compound & system & method & remark & result \\
\hline
gallium interstitial close to the amorphous Al$_{2}$O$_{3}$/amorphous InGaZn$_{4}$O$_{7}$ interface & on the a-Al$_{2}$O$_{3}$ side, 4.6 Å from interface 2, bonds to O: 4 at charge +3, 1 at charge +1 & HSE06 & one site in one model; one charge is only metastable; includes a wider rearrangement of the stack; the defect moves or rebonds away from this site; not converged with the cell's size; its depth differs with its charge; this method missed its lab check & thermodynamic charge-state transition energy (+3/+2) measured from the valence band top of amorphous InGaZn$_{4}$O$_{7}$ 5.29 eV; (+3/+2) charge transition level below the CBM of amorphous InGaZn$_{4}$O$_{7}$ -2.81 eV; thermodynamic charge-state transition energy (+3/+2) measured from the valence band top of amorphous Al$_{2}$O$_{3}$ 5.13 eV; (+3/+2) charge transition level below the CBM of amorphous Al$_{2}$O$_{3}$ 0.31 eV; thermodynamic charge-state transition energy (+3/+1) measured from the valence band top of amorphous InGaZn$_{4}$O$_{7}$ 3.85 eV; (+3/+1) charge transition level below the CBM of amorphous InGaZn$_{4}$O$_{7}$ -1.38 eV \\
V_O–N complex near the a-HfO$_{2}$/a-InGaZn$_{4}$O$_{7}$ interface & 2.7 angstroms inside the InGaZn$_{4}$O$_{7}$ (amorphous) from interface 1 & HISS & one site in one model; the glass itself may hold the carrier; the defect moves or rebonds away from this site; includes a wider rearrangement of the stack; an unsure charge correction; its depth differs with its charge; the same calculation in HSE06 missed its lab check & thermodynamic charge-state transition energy (+4/0) measured from the valence band top of amorphous InGaZn$_{4}$O$_{7}$ 2.79 eV; thermodynamic charge-state transition energy (+4/-1) measured from the valence band top of amorphous InGaZn$_{4}$O$_{7}$ 2.75 eV \\